First-principles data

When a Ga atom (bonded to 5 O; 2.78 Å from the defect) at interstitial H (charge -1; as a hydroxyl; nearest metals Ga at 2.2 Å, Zn at 2.4 Å, In at 2.7 Å, Ga at 2.8 Å and Zn at 2.9 Å) in low-density a-InGaZnO4 (ρ = 5.53 g/cm³) is calculated with LAK on r²SCAN geometries (remark: such values missed their lab check; a learned potential made the glass; metals trap two of the electrons, and in HSE06 such forms are almost never as stable as charge +1; includes a lasting rearrangement of the glass), the C_Q (e²qQ/h) of ⁷¹Ga is -6.6 MHz.